With DFT-HSE06, we obtain for K₂Mg₃Cl₈ (No. 12) a computed E_gap of 6.47 eV.

With r2SCAN+U, we obtain for NaPbMoF₆ (No. 163) an energy above the convex hull of 7 meV/atom, a ρ_calc of 5.07 g/cc and a DFT+SOC formation energy of -2.733 eV per atom.

Calculations on Pd₄InBi (No. 12) with DFT-r2SCAN yield an average Bader charge of Pd of -0.32 e, an average Bader charge of In of 0.77 e and an average Bader charge of Bi of 0.50 e.

Calculations on C₂H₆ClN₃OS (No. 14) with r2SCAN+rVV10 yield a number of electrons in occupied 2p states per C atom of 2.4, an occupied C 2p band centre relative to the VBM of -5.85 eV, a number of electrons in occupied 1s states per H atom of 0.5, an occupied H 1s band centre relative to the VBM of -7.58 eV, a number of electrons in occupied 2p states per O atom of 5.0 and an occupied O 2p band centre relative to the VBM of -3.95 eV.